Formula	System	Theory	Remark	Log10 of the rate constant of the reaction from the adsorbed state in s⁻¹ (250 °C)
amino-functionalized HfO2(001) (monoclinic phase, μ-NH2 coverage 3.8/nm², μ-OH coverage 3.8/nm²)	reaction Ru(EtCp)2 → Ru(EtCp)* + EtCp* (Ru(EtCp)2 = bis(ethylcyclopentadienyl)ruthenium), 1.06 nm² surface unit cell, gas-phase pressure of 10 Pa	transition-state theory on rev-vdW-DF2//r2SCAN+rVV10	this method missed its lab check on sticking probabilities; a lower path may exist; crowded by its periodic images; the slab has a lower form; with estimated vibrations	-17.6